Computed values

We ran PBEsol+DMFT on the iron cobalt germanide FeCo2Ge in P4/mmm (+1.6% biaxial strain in the (001) plane) and found that its largest screened d-shell local moment in the paramagnetic phase is 2.479 μB and its maximum instantaneous local moment of a d shell is 2.695 μB.

When intermetallic MnFe3Pd3Ni in Pmm2 is calculated with PBEsol+DMFT, the largest screened d-shell local moment in the paramagnetic phase is 3.636 μB and the maximum instantaneous local moment of a d shell is 3.777 μB.

We ran PBEsol+DMFT on the vanadium zirconium sulfide V3ZrS8 in R-3m and found that its largest screened d-shell local moment in the paramagnetic phase is 0.604 μB, its maximum instantaneous local moment of a d shell is 1.856 μB and its QP mass enhancement is 1.518.

We ran PBEsol+DMFT on intermetallic Mn2Co2Al7 in C2/m (+2% biaxial strain in the (001) plane, other dimensions held) and found that its largest screened d-shell local moment in the paramagnetic phase is 1.887 μB and its maximum instantaneous local moment of a d shell is 2.566 μB.

When BaSrFeSbO6 in F-43m is calculated with PBEsol+DMFT, the largest screened d-shell local moment in the paramagnetic phase is 4.690 μB and the maximum instantaneous local moment of a d shell is 4.719 μB.

When the hafnium tantalum vanadium carbide Hf5TaVC3 in P3m1 (at 1.5 GPa) is calculated with PBEsol+DMFT, the largest screened d-shell local moment in the paramagnetic phase is 1.550 μB, the maximum instantaneous local moment of a d shell is 2.392 μB and the QP mass enhancement is 1.819.

When intermetallic Cr5Ir in P4/mmm is calculated with PBEsol+DMFT, the largest screened d-shell local moment in the paramagnetic phase is 0.415 μB, the maximum instantaneous local moment of a d shell is 2.026 μB and the QP mass enhancement is 1.314.

We ran PBEsol+DMFT on ScNbMnFe in P42/mmc (+1.5% biaxial strain in the (001) plane) and found that its largest screened d-shell local moment in the paramagnetic phase is 0.721 μB, its maximum instantaneous local moment of a d shell is 2.010 μB and its QP mass enhancement is 1.606.

We ran PBEsol+DMFT on CrTa2CN2 in I4/mmm and found that its largest screened d-shell local moment in the paramagnetic phase is 1.415 μB and its maximum instantaneous local moment of a d shell is 2.231 μB.

When intermetallic ZrMn2Pd9 in P4/mmm is calculated with PBEsol+DMFT, the largest screened d-shell local moment in the paramagnetic phase is 4.060 μB and the maximum instantaneous local moment of a d shell is 4.145 μB.

When intermetallic SrMnIn3 in Pm-3m is calculated with PBEsol+DMFT, the largest screened d-shell local moment in the paramagnetic phase is 3.052 μB and the maximum instantaneous local moment of a d shell is 3.335 μB.

When the lead cobalt fluoride PbCoF4 in C2/m is calculated with PBEsol+DMFT, the largest screened d-shell local moment in the paramagnetic phase is 2.941 μB and the maximum instantaneous local moment of a d shell is 2.954 μB.

When the magnesium cobalt bismuth oxide MgCo2BiO6 in R3 (-1% biaxial strain in the (0001) plane) is calculated with PBEsol+DMFT, the largest screened d-shell local moment in the paramagnetic phase is 0.482 μB, the maximum instantaneous local moment of a d shell is 1.381 μB and the QP mass enhancement is 1.430.

When the strontium rhodium hydride Sr2RhH5 in I4mm is calculated with PBEsol+DMFT, the largest screened d-shell local moment in the paramagnetic phase is 0.042 μB and the maximum instantaneous local moment of a d shell is 1.015 μB.

We ran PBEsol+DMFT on ScTi2NbO7 in Cmcm and found that its largest screened d-shell local moment in the paramagnetic phase is 0.137 μB and its maximum instantaneous local moment of a d shell is 1.501 μB.

We ran PBEsol+DMFT on intermetallic CrPt12Zn3 in P4/mmm and found that its largest screened d-shell local moment in the paramagnetic phase is 3.152 μB and its maximum instantaneous local moment of a d shell is 3.493 μB.

We ran PBEsol+DMFT on intermetallic MoAu2 in Cmcm (on the lattice of MoPd2) and found that its largest screened d-shell local moment in the paramagnetic phase is 0.237 μB, its maximum instantaneous local moment of a d shell is 1.808 μB and its QP mass enhancement is 1.152.

We ran PBEsol+DMFT on intermetallic Mn2Ni3 in R-3m and found that its largest screened d-shell local moment in the paramagnetic phase is 0.658 μB, its maximum instantaneous local moment of a d shell is 2.162 μB and its QP mass enhancement is 1.839.

When TaTiCo2 in P4/mmm (-3% uniaxial strain along [001]) is calculated with PBEsol+DMFT, the largest screened d-shell local moment in the paramagnetic phase is 0.371 μB, the maximum instantaneous local moment of a d shell is 1.616 μB and the QP mass enhancement is 1.467.

When VSn2S6 in R-3 (on the lattice of NbSn2S6) is calculated with PBEsol+DMFT, the largest screened d-shell local moment in the paramagnetic phase is 0.578 μB, the maximum instantaneous local moment of a d shell is 1.839 μB and the QP mass enhancement is 1.448.

When MgTaRh2 in Fm-3m is calculated with PBEsol+DMFT, the largest screened d-shell local moment in the paramagnetic phase is 0.089 μB, the maximum instantaneous local moment of a d shell is 1.172 μB and the QP mass enhancement is 1.084.

When Heusler MnCo2Sn (+1% uniaxial strain along [110]) is calculated with PBEsol+DMFT, the largest screened d-shell local moment in the paramagnetic phase is 3.511 μB and the maximum instantaneous local moment of a d shell is 3.668 μB.

We ran PBEsol+DMFT on MnAl3 in P42/mnm (+0.8% biaxial strain in the (001) plane) and found that its largest screened d-shell local moment in the paramagnetic phase is 0.810 μB, its maximum instantaneous local moment of a d shell is 2.012 μB and its QP mass enhancement is 1.885.

When the titanium ruthenium germanide TiRu6Ge6 in P6/mmm is calculated with PBEsol+DMFT, the largest screened d-shell local moment in the paramagnetic phase is 0.716 μB and the maximum instantaneous local moment of a d shell is 1.704 μB.

When intermetallic Fe5Sn in P-3m1 (-1.5% biaxial strain in the (0001) plane) is calculated with PBEsol+DMFT, the largest screened d-shell local moment in the paramagnetic phase is 2.242 μB and the maximum instantaneous local moment of a d shell is 2.553 μB.

We ran PBEsol+DMFT on intermetallic FePd4Ni4 in C2/m (-2% biaxial strain in the (100) plane) and found that its largest screened d-shell local moment in the paramagnetic phase is 2.854 μB and its maximum instantaneous local moment of a d shell is 2.990 μB.

We ran PBEsol+DMFT on intermetallic Fe2Co in P-3m1 (+1.2% biaxial strain in the (0001) plane) and found that its largest screened d-shell local moment in the paramagnetic phase is 1.961 μB and its maximum instantaneous local moment of a d shell is 2.442 μB.

We ran PBEsol+DMFT on the rhenium palladium oxide RePdO4 in P2_1/c and found that its largest screened d-shell local moment in the paramagnetic phase is 0.119 μB, its maximum instantaneous local moment of a d shell is 0.914 μB and its QP mass enhancement is 1.086.

When intermetallic ZrMn2Zn3 in P4/mmm (-1% biaxial strain in the (001) plane) is calculated with PBEsol+DMFT, the largest screened d-shell local moment in the paramagnetic phase is 3.323 μB and the maximum instantaneous local moment of a d shell is 3.488 μB.

When intermetallic ScNiBi2 in P4/nmm is calculated with PBEsol+DMFT, the largest screened d-shell local moment in the paramagnetic phase is 0.060 μB, the maximum instantaneous local moment of a d shell is 0.938 μB and the QP mass enhancement is 1.118.

We ran PBEsol+DMFT on LaNiO2 in R-3m and found that its largest screened d-shell local moment in the paramagnetic phase is 1.038 μB and its maximum instantaneous local moment of a d shell is 1.186 μB.

We ran PBEsol+DMFT on FeCo2Rh in I-4m2 and found that its largest screened d-shell local moment in the paramagnetic phase is 1.792 μB, its maximum instantaneous local moment of a d shell is 2.402 μB and its QP mass enhancement is 2.704.